Calculated properties

L1₁-ordered PtCu by optPBE-vdW -> ρ_0λ within the basal plane 6.910 10⁻¹⁶ Ω m², product of resistivity and electron mean free path along the c direction 15.74 10⁻¹⁶ Ω m²
Sr3CaCu2 (P4/mmm, No. 123) by GGA-PBEsol -> ρ_0λ within the basal plane 16.61 10⁻¹⁶ Ω m², product of resistivity and electron mean free path along the c direction 16.99 10⁻¹⁶ Ω m², ν (Hill average) 0.249, aggregate compressional wave velocity V_P 3.387 km s⁻¹, transverse wave speed c_T in a polycrystalline solid 1.957 km s⁻¹, Debye temperature derived from elastic moduli 204.5 K
MgAuCu2 (I-4m2) by r²SCAN -> ρ_0λ within the basal plane 8.492 10⁻¹⁶ Ω m², product of resistivity and electron mean free path along the c direction 7.722 10⁻¹⁶ Ω m²
MgPtP (P-6m2, No. 187), lattice fixed to that of MgNiP by GGA-PBEsol -> ρ_0λ within the basal plane 8.320 10⁻¹⁶ Ω m², product of resistivity and electron mean free path along the c direction 15.18 10⁻¹⁶ Ω m²